Compound & Symmetry & Functional & Energy of mixing from Mg2CdZnTe4 and Mg2CdZnSe4 in the Pmm2 structure [meV/atom] \\
\hline
Mg$_2$CdZnTe$_2$Se$_2$ & #25 & r²SCAN0 & 21.38 \\